Simulation summary

Within PBEsol on HSE06 geometries, the indium–indium complex (In_{Sn}–In_{Sn}) in cassiterite (SnO2) (charge +1, spin 3/2, about C1 symmetry, nucleus: O with 2 Sn at 2.16 to 2.17 Å and 1 In at 2.29 Å, 2.93 Å from the atom with the most spin) (remark: a lower, rearranged state exists; a state with opposed spins is lower; the ground state is unsure; not a gapped ground state in this method) is found to have a ¹⁷O hyperfine coupling (Axx + Ayy + Azz)/3 of -6.04 MHz, an A_dip(¹⁷O) (A∥ = A_iso + 2A_dip) of -22.7 MHz, an e²qQ/h for ¹⁷O of -3.59 MHz and an atomic spin population (Voronoi partitioning) of 0.493 electrons.
Within HSE06, Cu on Zn's site next to Na on Zn's site in wurtzite ZnO (P63mc) (charge 0, spin 1, about Cs symmetry, nucleus: O with 1 Cu at 1.84 Å, 2 Zn at 1.97 Å and 1 Na at 2.25 Å, 1.84 Å from the atom with the most spin) is found to have a ¹⁷O hyperfine coupling (Axx + Ayy + Azz)/3 of -20.8 MHz, an A_dip(¹⁷O) (A∥ = A_iso + 2A_dip) of -20.9 MHz, an atomic spin population (Voronoi partitioning) of 0.300 electrons, a PAW-sphere s spin population of the atom of 0.007 electrons and a local p-channel spin population (PAW-sphere projection) of 0.257 electrons.
Within PBEsol on HSE06 geometries, Hg on Al's site in alpha-Al2O3 (R-3c) (charge +2, spin 1/2, about C1 symmetry, nucleus: O with 3 Al at 1.89 to 2.02 Å and 1 Hg at 2.00 Å, 2.82 Å from the atom with the most spin) is found to have a ¹⁷O hyperfine coupling (Axx + Ayy + Azz)/3 of -6.83 MHz, an A_dip(¹⁷O) (A∥ = A_iso + 2A_dip) of -6.98 MHz, an e²qQ/h for ¹⁷O of -9.14 MHz and an atomic spin population (Voronoi partitioning) of 0.038 electrons.
Within r²SCAN on HSE06 geometries, the nitrogen–niobium complex (N_{O}–Nb_{Hf}) in monoclinic HfO2 (P21/c) (charge -1, spin 1/2, on the O site with 4 Hf at a mean 2.20 Å, about C1 symmetry, nucleus: O with 2 Hf at 2.03 to 2.12 Å and 1 Nb at 2.10 Å, 2.1 Å from the atom with the most spin) (remark: in a test radical the isotropic part was over 25% off the all-electron value) is found to have a ¹⁷O hyperfine coupling (Axx + Ayy + Azz)/3 of 0.35 MHz and an A_dip(¹⁷O) (A∥ = A_iso + 2A_dip) of -2.54 MHz.
Within DD-PBE0 on HSE06 geometries, zirconium-site ruthenium in baddeleyite (ZrO2) (charge -3, spin 1/2, about C1 symmetry, nucleus: O with 2 Zr at 1.92 to 2.00 Å, 2.89 Å from the atom with the most spin) (remark: this charge is never the stable one) is found to have a ¹⁷O hyperfine coupling (Axx + Ayy + Azz)/3 of -1.95 MHz, an A_dip(¹⁷O) (A∥ = A_iso + 2A_dip) of -0.63 MHz and an atomic spin population (Voronoi partitioning) of 0.004 electrons.
Yttrium-site cobalt in cubic Y2O3 (charge +2, spin 3, on the Y site with 6 O at a mean 2.28 Å, about C1 symmetry, nucleus: O with 1 Co at 1.85 Å and 3 Y at 2.41 to 2.48 Å, 1.85 Å from the atom with the most spin) was studied in HSE06 (remark: a lower, rearranged state exists), where its ¹⁷O hyperfine coupling (Axx + Ayy + Azz)/3 equals -13.3 MHz, its A_dip(¹⁷O) (A∥ = A_iso + 2A_dip) equals -3.14 MHz, its e²qQ/h for ¹⁷O equals -3.14 MHz, its nuclear quadrupole coupling asymmetry η equals 0.17, its atomic spin population (Voronoi partitioning) equals 0.388 electrons and its PAW-sphere s spin population of the atom equals 0.012 electrons.
The aluminum–fluorine complex (Al_{Hf}–F_{O}) in ordered Hf0.5Zr0.5O2 (Pc) (polar orthorhombic phase, Hf and Zr in alternate (001) planes, charge +1, spin 1/2, on the O site with 2 Hf and 1 Zr at a mean 2.11 Å, about C1 symmetry, nucleus: O with 1 Al at 1.96 Å, 1 Zr at 2.43 Å and 1 Hf at 2.46 Å, with the most spin) was studied in PBEsol on HSE06 geometries (remark: a lower, rearranged state exists), where its ¹⁷O hyperfine coupling (Axx + Ayy + Azz)/3 equals -29.4 MHz, its A_dip(¹⁷O) (A∥ = A_iso + 2A_dip) equals -99.4 MHz, its e²qQ/h for ¹⁷O equals -9.79 MHz and its atomic spin population (Voronoi partitioning) equals 0.677 electrons.
The gallium–phosphorus complex (Ga_{Si}–P_{Si}) in α-quartz SiO2 (charge +1, spin 1/2, about C1 symmetry, nucleus: O with 1 Si at 1.60 Å and 1 Ga at 1.75 Å, 2.92 Å from the atom with the most spin) was studied in DD-PBE0 on HSE06 geometries (remark: HSE06, which gave the structure, may spread the hole too far), where its ¹⁷O hyperfine coupling (Axx + Ayy + Azz)/3 equals -1.80 MHz, its A_dip(¹⁷O) (A∥ = A_iso + 2A_dip) equals -5.62 MHz, its e²qQ/h for ¹⁷O equals -5.91 MHz and its atomic spin population (Voronoi partitioning) equals 0.028 electrons.
Within DD-PBE0 on HSE06 geometries, titanium-site iridium in rutile (TiO2) (charge +2, spin 3/2, about D2h symmetry, nucleus: O with 1 Ir at 1.94 Å and 2 Ti at 2.01 to 2.02 Å, 1.94 Å from the atom with the most spin, mean of 2 alike) is found to have a ¹⁷O hyperfine coupling (Axx + Ayy + Azz)/3 of -0.85 MHz, an A_dip(¹⁷O) (A∥ = A_iso + 2A_dip) of -3.23 MHz, an e²qQ/h for ¹⁷O of -5.49 MHz and an atomic spin population (Voronoi partitioning) of 0.104 electrons.
The hafnium–yttrium complex (Hf_{La}–Y_{La}) in A-type La2O3 (charge 0, spin 1/2, about C1 symmetry, nucleus: O with 1 Y at 2.22 Å and 3 La at 2.34 to 2.38 Å, 4.45 Å from the atom with the most spin, mean of 2 alike) was studied in r²SCAN on HSE06 geometries (remark: in a test radical the isotropic part was over 25% off the all-electron value), where its ¹⁷O hyperfine coupling (Axx + Ayy + Azz)/3 equals -4.89 MHz and its A_dip(¹⁷O) (A∥ = A_iso + 2A_dip) equals -3.89 MHz.
Within r²SCAN on HSE06 geometries, Y on Zr's site in ZrSiO4 (I41/amd) (charge 0, spin 1/2, about C1 symmetry, nucleus: O with 1 Si at 1.60 Å, 1 Zr at 2.16 Å and 1 Y at 2.37 Å, 2.46 Å from the atom with the most spin) (remark: the defect's images may have set the spin's place; in a test radical the isotropic part was over 25% off the all-electron value) is found to have a ¹⁷O hyperfine coupling (Axx + Ayy + Azz)/3 of -7.98 MHz and an A_dip(¹⁷O) (A∥ = A_iso + 2A_dip) of -14.5 MHz.
Within DD-PBE0 on HSE06 geometries, gallium-site calcium in monoclinic Ga2O3 (charge +1, spin 1, on the Ga site with 6 O at a mean 2.00 Å, about C1 symmetry, nucleus: O with 2 Ga at 1.91 to 2.06 Å and 1 Ca at 2.31 Å, with the most spin) is found to have a ¹⁷O hyperfine coupling (Axx + Ayy + Azz)/3 of -30.0 MHz, an A_dip(¹⁷O) (A∥ = A_iso + 2A_dip) of -62.8 MHz, an e²qQ/h for ¹⁷O of -14.2 MHz and an atomic spin population (Voronoi partitioning) of 0.846 electrons.
The molybdenum–oxygen complex (Mo_{In}–O_{i}) in c-In2O3 (charge 0, spin 1/2, on the In site with 6 O at a mean 2.19 Å, about C1 symmetry, nucleus: O with 1 Mo at 1.80 Å and 2 In at 2.21 to 2.30 Å, part of the defect, 1.8 Å from the atom with the most spin) was studied in PBEsol on HSE06 geometries, where its ¹⁷O hyperfine coupling (Axx + Ayy + Azz)/3 equals 0.60 MHz, its A_dip(¹⁷O) (A∥ = A_iso + 2A_dip) equals 2.67 MHz, its e²qQ/h for ¹⁷O equals 3.28 MHz and its atomic spin population (Voronoi partitioning) equals -0.010 electrons.
Within PBEsol on HSE06 geometries, the gallium–vacancy complex (Ga_{Mg}–Vac_{Mg}) in MgO (charge 0, spin 1/2, about Cs symmetry, nucleus: O with 6 Mg at 2.08 to 2.14 Å, 2.94 Å from the atom with the most spin, mean of 2 alike) (remark: HSE06, which gave the structure, may spread the hole too far) is found to have a ¹⁷O hyperfine coupling (Axx + Ayy + Azz)/3 of -1.12 MHz, an A_dip(¹⁷O) (A∥ = A_iso + 2A_dip) of -5.64 MHz, an e²qQ/h for ¹⁷O of -0.65 MHz and an atomic spin population (Voronoi partitioning) of 0.035 electrons.
Titanium-site osmium in tetragonal SrTiO3 (I4/mcm) (charge +3, spin 1/2, about C1 symmetry, nucleus: O with 1 Os at 1.87 Å, 1 Ti at 2.16 Å and 2 Sr at 2.81 to 2.82 Å, 1.87 Å from the atom with the most spin, mean of 2 alike) was studied in DD-PBE0 on HSE06 geometries (remark: some of the distortion may be the host's own), where its ¹⁷O hyperfine coupling (Axx + Ayy + Azz)/3 equals -5.21 MHz, its A_dip(¹⁷O) (A∥ = A_iso + 2A_dip) equals -17.0 MHz and its atomic spin population (Voronoi partitioning) equals 0.107 electrons.